First-principles data

At the GGA-PBEsol level, Be-Ge co-doped wurtzite AlN with 4.17% Be and 4.17% Ge on the cation sites (zero external stress, random alloy modelled by one Al44Be2Ge2N48 SQS, no domain walls) (remark: the same calculation in r2SCAN+rVV10 missed its lab check) shows a piezoelectric modulus d33 of 5.7 pm/V, a piezoelectric modulus d31 of -2.4 pm/V, a piezoelectric modulus d15 of -2.9 pm/V and a clamped-film piezoelectric coefficient d33,f along c of 4.30 pm/V. At the r2SCAN meta-GGA level, La/P co-substituted Pca2₁ Hf0.5Zr0.5O2 (La on 6.25% of cation sites, P on 6.25% of cation sites) (zero external stress, one Hf14Zr14La2P2O64 SQS supercell, one domain, index 1 for the long axis and 3 for the polar axis, pointing along P relative to fluorite) (remark: not checked against measurements; the polar phase is strongly distorted; a more distorted form of the stress-free polar phase is lower; uncertain, as one strain is very soft; functionals disagree widely) shows a piezoelectric modulus d33 of 3.8 pm/V. According to DFT-LDA, Mg-Si co-doped wurtzite AlN with 25% Mg and 25% Si on the cation sites (zero external stress, random alloy modelled by one Al24Mg12Si12N48 SQS, no domain walls) (remark: the same calculation in r2SCAN+rVV10 missed its lab check) has a piezoelectric modulus d33 of 6.9 pm/V, a piezoelectric modulus d31 of -2.8 pm/V, a piezoelectric modulus d15 of -3.2 pm/V and a clamped-film piezoelectric coefficient d33,f along c of 4.94 pm/V. At the r²SCAN+rVV10 level, Be-Sn co-doped wurtzite AlN with 12.5% Be and 12.5% Sn on the cation sites (zero external stress, random alloy modelled by one Al36Be6Sn6N48 SQS, no domain walls) (remark: this method missed its lab check) shows a piezoelectric modulus d33 of 6.0 pm/V, a piezoelectric modulus d31 of -2.5 pm/V, a piezoelectric modulus d15 of -2.8 pm/V and a clamped-film piezoelectric coefficient d33,f along c of 4.50 pm/V.